DFT results

formula  case  functional  remark  result
one Sb atom on free-standing single-layer h-BN from which one hexagonal ring of six atoms is removed  adsorption configuration, supercell of 66 atoms excluding the adatom  r²SCAN+rVV10  -  ε_HOMO relative to E_vac on the atom's side -5.23 eV; lowest unoccupied molecular orbital (LUMO) energy with respect to the vacuum on the atom's side of the sheet -3.69 eV
Rh single atom on defective free-standing 1H-MoSe2 monolayer with a four-atom vacancy (1 Mo + 3 neighbouring Se) cut from the upper side  adsorption from the upper side, 77 sheet atoms per supercell  r²SCAN+rVV10  -  ε_HOMO relative to E_vac on the atom's side -5.35 eV; lowest unoccupied molecular orbital (LUMO) energy with respect to the vacuum on the atom's side of the sheet -4.85 eV
single Mo atom on unsupported 1H-phase MoTe2 monolayer with one substitutional O at an upper-face Te site  adsorption from the upper side, 63 sheet atoms per supercell  HSE06+rVV10 on r²SCAN+rVV10 geometries  -  ε_HOMO relative to E_vac on the atom's side -4.60 eV; lowest unoccupied molecular orbital (LUMO) energy with respect to the vacuum on the atom's side of the sheet -3.68 eV
lone Y atom on a substrate-free pristine InSe single layer  adsorption configuration, supercell of 64 atoms excluding the adatom  r²SCAN+rVV10  -  ε_HOMO relative to E_vac on the atom's side -4.57 eV; lowest unoccupied molecular orbital (LUMO) energy with respect to the vacuum on the atom's side of the sheet -4.04 eV
one Ga atom on free-standing monolayer 1H-MoS2 with two S vacancies, one in each face and as close as they can be  where it lands, in a periodic sheet of 79 atoms  HSE06+rVV10 on r²SCAN+rVV10 geometries  -  ε_HOMO relative to E_vac on the atom's side -5.66 eV; lowest unoccupied molecular orbital (LUMO) energy with respect to the vacuum on the atom's side of the sheet -4.54 eV
one Al atom on free-standing monolayer h-BN with a four-atom hole (one N and its three neighbours)  where it lands, in a periodic sheet of 68 atoms  r²SCAN+rVV10  -  ε_HOMO relative to E_vac on the atom's side -6.05 eV; lowest unoccupied molecular orbital (LUMO) energy with respect to the vacuum on the atom's side of the sheet -4.95 eV
one Li atom on free-standing monolayer h-BN with a four-atom hole (one N and its three neighbours) whose 6 rim atoms each carry one H  where it lands, in a periodic sheet of 74 atoms  r²SCAN+rVV10  -  ε_HOMO relative to E_vac on the atom's side -3.01 eV; lowest unoccupied molecular orbital (LUMO) energy with respect to the vacuum on the atom's side of the sheet -1.83 eV
one In adatom on free-standing monolayer 1H-MoS2 with a 21.8° pentagon-heptagon tilt boundary containing S-S bonds  adsorption configuration, supercell of 120 atoms excluding the adatom  r²SCAN+rVV10  the cell has a second, opposite boundary; the spin state depends on the k-mesh  ε_HOMO relative to E_vac on the atom's side -5.23 eV; lowest unoccupied molecular orbital (LUMO) energy with respect to the vacuum on the atom's side of the sheet -5.16 eV
lone Re atom on a substrate-free pristine GaS single layer  adsorption configuration, supercell of 64 atoms excluding the adatom  HSE06+rVV10 on r²SCAN+rVV10 geometries  -  ε_HOMO relative to E_vac on the atom's side -4.26 eV; lowest unoccupied molecular orbital (LUMO) energy with respect to the vacuum on the atom's side of the sheet -3.68 eV
free-standing monolayer 1H-MoS2 with two S vacancies, one in each face and as close as they can be, at 6% biaxial tension  79-atom supercell of the sheet  r²SCAN+rVV10  -  highest occupied level relative to vacuum -5.77 eV; lowest unoccupied eigenvalue aligned to the vacuum level -5.45 eV
single Pt atom on suspended pristine single-layer 1H-MoS2, 4% biaxial tension applied  adsorption configuration, supercell of 81 atoms excluding the adatom  r²SCAN+rVV10  -  ε_HOMO relative to E_vac on the atom's side -5.68 eV; lowest unoccupied molecular orbital (LUMO) energy with respect to the vacuum on the atom's side of the sheet -4.86 eV
one Mg atom on free-standing monolayer GaS with one S vacancy in the upper face  where it lands from above, in a periodic sheet of 63 atoms  r²SCAN+rVV10  -  ε_HOMO relative to E_vac on the atom's side -5.14 eV; lowest unoccupied molecular orbital (LUMO) energy with respect to the vacuum on the atom's side of the sheet -3.68 eV
one Y atom on free-standing monolayer 1H-MoS2 with a 21.8° tilt boundary of pentagons and heptagons, with S-S bonds  where it lands, in a periodic sheet of 120 atoms  HSE06+rVV10 on r²SCAN+rVV10 geometries  the cell has a second, opposite boundary  ε_HOMO relative to E_vac on the atom's side -5.24 eV; lowest unoccupied molecular orbital (LUMO) energy with respect to the vacuum on the atom's side of the sheet -4.58 eV
lone cobalt adatom on suspended monolayer 1H-WS2 with a tungsten monovacancy  adsorption configuration, supercell of 80 atoms excluding the adatom  HSE06+rVV10 on r²SCAN+rVV10 geometries  -  ε_HOMO relative to E_vac on the atom's side -5.78 eV; lowest unoccupied molecular orbital (LUMO) energy with respect to the vacuum on the atom's side of the sheet -4.94 eV
one palladium atom on an unsupported, defect-free monolayer of 1H-MoTe2  adsorption configuration, supercell of 63 atoms excluding the adatom  HSE06+rVV10 on r²SCAN+rVV10 geometries  -  ε_HOMO relative to E_vac on the atom's side -5.25 eV; lowest unoccupied molecular orbital (LUMO) energy with respect to the vacuum on the atom's side of the sheet -3.72 eV
free-standing pristine monolayer 1T-ZrS2  -  r²SCAN+rVV10  -  highest occupied level relative to vacuum -6.78 eV; lowest unoccupied eigenvalue aligned to the vacuum level -5.27 eV